First-principles data

ZrMoSe4 [P-6m2], on the lattice of TiMoSe4 by PBEsol+DMFT -> largest persistent d-electron local moment in the paramagnet 0.000 Bohr magnetons, maximum instantaneous local moment of a d shell 1.770 Bohr magnetons
Hf₂NbSe₂Te₄ [P3m1, trigonal], +0.5% [112̄0] uniaxial strain by PBEsol+DMFT -> largest persistent d-electron local moment in the paramagnet 0.275 Bohr magnetons, maximum instantaneous local moment of a d shell 1.787 Bohr magnetons, mass enhancement factor 1.135
NbAgNi4 [F-43m] by PBEsol+DMFT -> largest persistent d-electron local moment in the paramagnet 0.087 Bohr magnetons, maximum instantaneous local moment of a d shell 1.771 Bohr magnetons, mass enhancement factor 1.494
MnFeInGa [Pmmm, orthorhombic] by PBEsol+DMFT -> largest persistent d-electron local moment in the paramagnet 3.253 Bohr magnetons, maximum instantaneous local moment of a d shell 3.463 Bohr magnetons
TiV₅ [P2/m, monoclinic] by PBEsol+DMFT -> largest persistent d-electron local moment in the paramagnet 0.536 Bohr magnetons, maximum instantaneous local moment of a d shell 1.990 Bohr magnetons, mass enhancement factor 1.368
Cr₆O [P3̄1m, trigonal] by PBEsol+DMFT -> largest persistent d-electron local moment in the paramagnet 0.454 Bohr magnetons, maximum instantaneous local moment of a d shell 2.127 Bohr magnetons, mass enhancement factor 1.543
Ba₂RhNbO₆ [Fm3̄m, cubic] by PBEsol+DMFT -> largest persistent d-electron local moment in the paramagnet 0.005 Bohr magnetons, maximum instantaneous local moment of a d shell 1.382 Bohr magnetons
full-Heusler MnRh₂Si by PBEsol+DMFT -> largest persistent d-electron local moment in the paramagnet 3.850 Bohr magnetons, maximum instantaneous local moment of a d shell 3.961 Bohr magnetons
TiSe2 [P63mc], +1.6% biaxial strain in the (0001) plane by PBEsol+DMFT -> largest persistent d-electron local moment in the paramagnet 0.072 Bohr magnetons, maximum instantaneous local moment of a d shell 1.457 Bohr magnetons, mass enhancement factor 1.102
HfNb2N [P4/nmm] by PBEsol+DMFT -> largest persistent d-electron local moment in the paramagnet 0.182 Bohr magnetons, maximum instantaneous local moment of a d shell 1.738 Bohr magnetons, mass enhancement factor 1.105
NaMoIn₂F₆ [Fm3̄m, cubic] by PBEsol+DMFT -> largest persistent d-electron local moment in the paramagnet 2.858 Bohr magnetons, maximum instantaneous local moment of a d shell 2.954 Bohr magnetons
SrRhSi [P4/nmm] by PBEsol+DMFT -> largest persistent d-electron local moment in the paramagnet 0.000 Bohr magnetons, maximum instantaneous local moment of a d shell 1.135 Bohr magnetons, mass enhancement factor 1.020
Ti₃Ni₂Zn₃ [P6̄2m, hexagonal] by PBEsol+DMFT -> largest persistent d-electron local moment in the paramagnet 0.231 Bohr magnetons, maximum instantaneous local moment of a d shell 1.698 Bohr magnetons, mass enhancement factor 1.217
LaCo2SnSi [I4mm] by PBEsol+DMFT -> largest persistent d-electron local moment in the paramagnet 0.241 Bohr magnetons, maximum instantaneous local moment of a d shell 1.420 Bohr magnetons, mass enhancement factor 1.363
Ti₆GaC [R3̄, rhombohedral] by PBEsol+DMFT -> largest persistent d-electron local moment in the paramagnet 0.180 Bohr magnetons, maximum instantaneous local moment of a d shell 1.641 Bohr magnetons, mass enhancement factor 1.248
Cr₂Ir [Fd3̄m, cubic] by PBEsol+DMFT -> largest persistent d-electron local moment in the paramagnet 0.143 Bohr magnetons, maximum instantaneous local moment of a d shell 1.892 Bohr magnetons, mass enhancement factor 1.171